Computed values

- CSi4Sn (No. 44), neutral Sn vacancy, 30-atom cell, chemical potentials of the pure elements: LDA (remark: doubtful: it includes the strain energy of another functional's geometry) ΔEf 1.28 eV